With r2SCAN, we obtain for Fe4Co4Rh (P4/mbm, No. 127) a magnetic moment per atom of 2.29 μB/atom.
With PBE, we obtain for LiIrF6 (R-3, No. 148) a magnetic moment per atom of 0.25 μB/atom.
Calculations on Ba4MgO5 (Cmc21, No. 36) with r2SCAN yield a magnetic moment per atom of 0.00 μB/atom.
Calculations on ScNi5 (F-43m, No. 216) with r2SCAN yield a magnetic moment per atom of 0.38 μB/atom.
With r2SCAN, we obtain for LiSrNpN3 (Cmcm, No. 63) a magnetic moment per atom of 0.00 μB/atom.
Calculations on Ta3Re3Si2B (P-62m, No. 189) with r2SCAN yield a magnetic moment per atom of 0.00 μB/atom.
With PBE, we obtain for Cs2MnP2 (Ibam) a magnetic moment per atom of 0.08 μB/atom.
With r2SCAN, we obtain for ScRuPdAl (F-43m, No. 216) a magnetic moment per atom of 0.00 μB/atom.
With r2SCAN, we obtain for Y2OsAl4Ge2 (I4/mmm, No. 139) a magnetic moment per atom of 0.00 μB/atom.
With r2SCAN, we obtain for Cr2SnS4 (Imma, No. 74) a magnetic moment per atom of 0.86 μB/atom.
Calculations on AlRhO2 (R-3m, No. 166) with r2SCAN yield a magnetic moment per atom of 0.10 μB/atom.
With r2SCAN+D4, we obtain for hexagonal lithium iodate a magnetic moment per atom of 0.00 μB/atom.
Calculations on La3AlO (Pm-3m, No. 221) with PBE yield a magnetic moment per atom of 0.00 μB/atom.
Calculations on Mn2Rh3Ge (P-3m1, No. 164) with r2SCAN+rVV10 yield a magnetic moment per atom of 1.52 μB/atom.
Calculations on Y2Pt9Ga8 (R-3m, No. 166) with r2SCAN yield a magnetic moment per atom of 0.00 μB/atom.
Calculations on (C2H7N)(C2N2S4) (P1, No. 1) with r2SCAN+D4 yield a magnetic moment per atom of 0.00 μB/atom.
With r2SCAN+rVV10, we obtain for Ta2CTe2 (P-3m1, No. 164) a magnetic moment per atom of 0.00 μB/atom.
Calculations on Rb4IBr3 (Pm-3m, No. 221) with rev-vdW-DF2 yield a magnetic moment per atom of 0.00 μB/atom.
With r2SCAN, we obtain for Eu2RhPd (Pmma, No. 51) (remark: the magnetic order is undecided) a magnetic moment per atom of 0.00 μB/atom.
With PBE, we obtain for TiNbRu2 (R-3m, No. 166) a magnetic moment per atom of 0.00 μB/atom.
Calculations on PbZrO4 (I41/a, No. 88) with r2SCAN yield a magnetic moment per atom of 0.00 μB/atom.
Calculations on MgNi2P (Pnma, No. 62) with r2SCAN yield a magnetic moment per atom of 0.00 μB/atom.
Calculations on Gd2ZrPt5Se (I4/mmm) with r2SCAN yield a magnetic moment per atom of 0.00 μB/atom.
Calculations on LaCoNS (P63mc, No. 186) with r2SCAN+rVV10 yield a magnetic moment per atom of 0.00 μB/atom.